DFT results

Compound, Space group, Theory, Remark, E_f [eV atom⁻¹], experimental value
Li3Lu2ScTe6, P-31m, rMS-RPBEl, -, -1.27, -
Ba2SrCl6, P-62m, DFT (LDA), -, -3.00, -
Mg2CdHgSe4, Pm, SevenNet-0 (machine-learned potential), -, -0.74, -
NiAs-type AlAs, P63/mmc, RPA@r²SCAN, -, -0.35, AlAs (F-43m): formation enthalpy -120 kJ/mol
Ta3Mo, Fm-3m, DFT-HSE06, doubtful: it includes the strain energy of another functional's geometry, -0.06, -
W2IrRh, Cmmm, DFT-HSE06, doubtful: it includes the strain energy of another functional's geometry, -0.28, -
TaZnSi2, P4/mmm, r²SCAN+rVV10, -, 0.14, -
Mg3BeN2O, P4/mmm, DFT-PBEsol, -, -1.40, -